gaseous MnCp2, name: bis(cyclopentadienyl)manganese
functional: ωB97M-V//ωB97X-D3(BJ)
remark: far from the other functionals; may be wrong, to judge by measurements; a ground state's spin is unsure
vertical IP: 6.27 eV

polar o-ZrO₂ with 6.25% of the cations replaced by Ge, (111) film, 0% biaxial strain, Zr₃₀Ge₂O₆₄ SQS cell, single domain, axis 1 = long axis, axis 3 ∥ P (fluorite reference)
functional: r2SCAN+rVV10
remark: not checked against measurements
stiffness tensor element c11: 309 GPa
stiffness tensor element c22: 370 GPa
stiffness tensor element c33: 378 GPa
stiffness tensor element c23: 130 GPa
stiffness tensor element c13: 96 GPa
stiffness tensor element c12: 120 GPa

iPrOH adsorbed on bare Ta(110), coverage 0.81 per nm², intact
functional: vdW-DF2
remark: the same calculation in r2SCAN+rVV10 missed its lab check; at best metastable, as a reacted form is lower in r2SCAN+rVV10
electronic adsorption energy ΔE_ads, exothermic negative: -0.83 eV

cubic RuAl (Pm3̄m), free-standing 0.78 nm thick (111) film, thickness 9 atomic layers, two Al-terminated surfaces, plus an ordered top-side F adlayer, areal density 6.5 at./nm²
functional: RPBE on rescaled r2SCAN geometries
remark: not checked against measurements
adsorption energy per F atom relative to ½ F₂ (negative = bound, no ZPE): -3.85 eV

tetragonal TiTaN₂ (I4₁/amd), interstitial Ni diffusion, atomically ordered alloy
functional: PBEsol on r2SCAN geometries
remark: not checked against measurements
migration barrier Em (∥ [100]): 0.83 eV
migration energy for three-dimensional diffusion: 0.90 eV
solution energy at the highest saddle point, relative to bulk Ni: 6.76 eV

gas-phase reaction Cu(hfac)2(PMe3) → Cu(hfac)2 + PMe3, hfac: hexafluoroacetylacetonato
functional: a collision-limit estimate on PBE0-D3(BJ)
remark: not checked against measurements
log10 of an upper bound on the high-pressure rate constant in s⁻¹ at 200 °C: 7.8
log10 of an upper bound on the high-pressure rate constant in s⁻¹ at 300 °C: 9.5
log10 of an upper bound on the high-pressure rate constant in s⁻¹ at 400 °C: 10.8

amorphous In-Ga-Zn oxide (In:Ga:Zn = 2:1:1), O atom (bonded to 1 In and 2 Ga; 2.89 Å from the defect) at interstitial H (charge +1; as a hydroxyl; nearest metals Ga at 2.4 Å, In at 2.7 Å, In at 2.8 Å, Ga at 2.9 Å and Zn at 3.0 Å)
functional: HSE06 on r2SCAN geometries
remark: such values missed their lab check; a learned potential made the glass
¹⁷O quadrupolar coupling constant C_Q: 4.54 MHz

β-Si₃N₄, Sb at the N position (Sb_N), 3-coordinate N site, mean N–Si bond length 1.74 Å, spin-only moments 0 μB (charge +4) and 1 μB (charge +3)
functional: DD-r2SCAN
remark: it has rearranged away from the named sites; an unsure charge correction; such values missed their lab check
relaxation energy in charge state +4, from the equilibrium geometry of charge state +3: 0.88 eV
SHR in charge state +4, from the geometry of charge state +3: 24
effective phonon energy at charge +4, +4/+3 configuration coordinate: 31 meV
relaxation energy in charge state +3, from the equilibrium geometry of charge state +4: 0.93 eV
SHR in charge state +3, from the geometry of charge state +4: 24
effective phonon energy at charge +3, +4/+3 configuration coordinate: 32 meV

the reaction Rh(CH2CHCH2)* → Rh(CH2CHCH)* + H* on Rh(111)
functional: RPBE//rev-vdW-DF2
Ea from the adsorbed reactant: 1.08 eV

dimerized Si(100) slab (2×1 reconstruction, one terminal H per dimer atom), band of the scissor of CH2 bonded to two C (mixed with the antisymmetric deformation of CH3 bonded to C; one mode per cell) at the reacting site after the step Si-H* + Si(nPr)Cl3 → Si-Si(nPr)Cl2* + HCl, supercell cross-section 1.2 nm²
functional: r2SCAN+rVV10
remark: not checked against measurements; this method's intensities are noisy on Si and Ge, and weak ones by twofold or more; the product may have lower forms
out-of-plane IR intensity per cell: 0.0 km/mol

SrAg2Ge2 (I4/mmm)
functional: r2SCAN + Boltzmann transport
remark: this method missed its lab check
a-axis electron mean free path at 295 K, ρλ/ρph: 11.9 nm
electron mean free path in the c direction at 295 K, as the ρλ product over the electron-phonon resistivity: 13.3 nm
a-axis electron mean free path at 295 K (current-weighted average): 12.6 nm
current-weighted electron mean free path along the c axis at 295 K: 13.6 nm

second transition state in the aqueous oxidation of the Si-Ge bond of SiH2F-GeH3 (a cluster model of SiGe) by HO2⁻, 3 further explicit waters, etchant at 1 mol/L, multistep oxidation; at this point: Ge-O forms, Si-Ge breaks and O-O breaks
functional: B3LYP-D4/C-PCM
internuclear distance of the scissile Si–Ge bond to the leaving group: 2.544 Å
imaginary frequency magnitude: 436 cm-1

aqueous-phase Si–N bond cleavage by H2O, aided by ethylenediamine, in the SiN_x model cluster SiF₃-N(SiH₃)₂, 3 added explicit waters, c(etchant) = 1 mol/L, along the associative path
functional: PBE0-D3(BJ)/SMD//B3LYP-D4
remark: this method missed its lab check; in ωB97M-V/SMD it lies below a neighboring minimum, so is no barrier from that side
free energy at 25 °C of the second activated complex (2 hydrogen transfers) relative to the sum of the individual reactant free energies: -4.2 kJ mol⁻¹

m-ZrO₂(1̄11) hydroxylated with 4.5 bridging OH nm⁻², dicarbonyl(methylcyclopentadienyl)(nitrosyl)molybdenum adsorbed, 1.33 nm² slab cell, gas phase at 10 Pa
functional: transition-state theory on r2SCAN+rVV10
remark: not checked against measurements
lg θeq for molecular adsorption at 250 °C, with no reactions considered: -5.4

amorphous indium gallium zinc oxide with an atomic ratio of In:Ga:Zn = 3:1:1, In atom (bonded to 6 O at 2.11 to 2.29 Å), sample 4, generated by quenching, no defect introduced
functional: r2SCAN
remark: such values missed their lab check, which had only other elements; a learned potential made the glass
¹¹⁵In NQCC (C_Q): 130 MHz
EFG asymmetry parameter η: 0.89

Ru(0001) (bare) versus SiOCH, represented by methylated amorphous SiO₂ with 2.8 Si–CH₃ and 1.4 OH per nm², initial uptake of bis(ethylcyclopentadienyl)ruthenium after the inhibitor butanal (100 Pa; a full layer wherever it stays), P_prec = 10 Pa
functional: transition-state theory on rev-vdW-DF2//r2SCAN+rVV10 (no better than guessing on published processes)
remark: this method missed its lab check on sticking probabilities; first steps on ideal surfaces, not a film's selectivity; one patch of a glass that a learned potential made; the limits are for a further step that takes 1 s or no time; the slab may have a lower form; this approach missed its lab check on selectivity; uptake on Ru(0001) is rough; uptake on SiOCH may be too high
lower bound on log10 of the ratio of uptake rates, Ru(0001) to SiOCH, at 150 °C: 4.8
upper limit of log10(R_Ru(0001)/R_SiOCH) for uptake at 150 °C: 7.8

non-crystalline Ga₂O₃, O atom (bonded to 3 Ga; 3.38 Å from the defect) at an O vacancy holding one H (charge -1; as H on metal; the missing O was bonded to 4 Ga; nearest metals Ga at 1.9 Å, Ga at 2.1 Å, Ga at 2.2 Å, Ga at 2.3 Å and Ga at 3.2 Å)
functional: LAK on r2SCAN geometries
remark: such values missed their lab check; a learned potential made the glass; metals trap two of the electrons, and in HSE06 such forms are almost never as stable as charge +1
¹⁷O quadrupolar coupling constant C_Q: 3.27 MHz

wurtzite AlN with Ca on 16.7% of the cation sites and Hf on 16.7% of the cation sites, (0001) film at 0% biaxial strain, one quasi-random Al32Ca8Hf8N48 cell
functional: r2SCAN
remark: not checked against measurements
clamped static relative permittivity perpendicular to the c axis: 9.68
static dielectric constant along c at fixed strain: 12.86

Ge-substituted perovskite BaTiO₃ (1 Ge on Ti sites per 8 formula units), R3m, cell relaxed at zero pressure
functional: r2SCAN+rVV10
remark: not checked against measurements
average Ba bond length: 2.818 Å
smallest nearest-neighbor distance around Ba: 2.771 Å
effective number of neighbours coordinating barium: 11.9
largest barium shift from the ideal position: 0.08 Å
average Ti bond length: 1.963 Å
smallest nearest-neighbor distance around Ti: 1.876 Å

the gas-phase reaction CH2F2 → CHF + HF
functional: RPBE//PBE0-D3(BJ)
remark: the same calculation in ωB97M-V missed its lab check on main-group barriers; the saddle lies below the separated products
one-step enthalpy of activation, 298 K: 286.2 kJ mol⁻¹

interstitial hydrogen close to the interface between Al₂O₃ and Al₀.₂₅Ga₀.₇₅N(0001), 5.0 Å into the Al0.25Ga0.75N from interface 2, the N face, (000-1), of Al0.25Ga0.75N against Al2O3, bonded to 1 Ga + 1 N at charge +1, bonded to 1 Al + 2 Ga at charge -1
functional: HSE06
remark: one site in one model
total spin moment in charge state 0: 1 Bohr magnetons
intrinsic atomic orbital (IAO) partial charge of H in charge state 0: 0.04 e
maximum on-site spin moment from Hirshfeld partitioning, on H, charge state 0: 0.35 Bohr magnetons

α-In₂Se₃ homobilayer in the AbBcA BaCcB configuration with both tetrahedrally coordinated sides at the outer surfaces, biaxial strain of +1%, stacking sequence read from the bottom up, capital letters denote anions
functional: rev-vdW-DF2
remark: not checked against measurements; sensitive to the choice of valence shells
perpendicular distance between facing atomic planes of neighbouring layers: 2.892 Å

monoclinic HfO₂ (P2₁/c), Al at the Hf position (Al_Hf), charge -1, C1 symmetry, atom: the defect's Al, with 6 O as neighbours
functional: RPBE at r2SCAN's lattice
Einstein wavenumber ν̃_E in the stiffest direction with the remaining atoms held fixed: 391 cm-1

W(110) (clean surface), O atom (bonded to H and C, and to W of the surface) of intact adsorbed iPrOH, surface coverage 0.88 nm⁻²
functional: r2SCAN ΔSCF on r2SCAN+rVV10 geometries
remark: not checked against measurements
core-level O 1s binding-energy shift (relative to O bonded to H and C in gaseous iPrOH, after adding the adsorbate-free surface's work function): -0.10 eV
initial-state part of the O 1s shift (relative to O bonded to H and C in gaseous iPrOH, after adding the adsorbate-free surface's work function): 3.06 eV
final-state (screening) part of the O 1s shift (relative to O bonded to H and C in gaseous iPrOH, after adding the adsorbate-free surface's work function): -3.16 eV